compound	case	functional	remark	result
S_Ni defect 3.3 Å beneath the Ni/Si-terminated (010) surface of NiSi	indexed with b < a < c	rev-vdW-DF2	-	S z-coordinate relative to the top atoms of the clean slab (positive towards vacuum) -3.16 Å; S offset from the lattice site 0.69 Å; distance from the sulfur atom to its nearest nickel neighbor 2.21 Å; distance from the sulfur atom to its nearest silicon neighbor 2.24 Å; atoms-in-molecules (AIM) charge of sulfur -1.29 e; largest atomic displacement in the host lattice 0.42 Å
subsurface interstitial S under the Ru(10-10) surface	1.4 S atoms/nm², most stable site 2.15 to 4.3 Å deep	rev-vdW-DF2	metastable, as a structure with a displaced host atom lies lower	S z-coordinate relative to the top atoms of the clean slab (positive towards vacuum) -3.57 Å; distance from the sulfur atom to its nearest ruthenium neighbor 2.10 Å; atoms-in-molecules (AIM) charge of sulfur -0.40 e
S_Ta in ε-TaN(10-11) (N termination, site depth 3.3 Å)	-	rev-vdW-DF2	-	S z-coordinate relative to the top atoms of the clean slab (positive towards vacuum) -2.81 Å; S offset from the lattice site 0.71 Å; distance from the sulfur atom to its nearest nitrogen neighbor 2.20 Å; distance from the sulfur atom to its nearest tantalum neighbor 2.27 Å; atoms-in-molecules (AIM) charge of sulfur -0.40 e; largest atomic displacement in the host lattice 0.22 Å